Calculated properties

Formula	Symmetry	Theory	Result
CaInNi$_4$	F$\bar{4}$3m	DFT-r2SCAN	ρ 7.61 g cm⁻³; E$_{hull}$ (compound itself excluded from the hull) 22 meV per atom; cohesive energy per atom 4.02 eV per atom; D(E$_F$) 0.59 per eV per atom
Be$_7$CuZn$_4$	R$\bar{3}$m	DFT-r2SCAN	formation energy per atom 0.0 eV per atom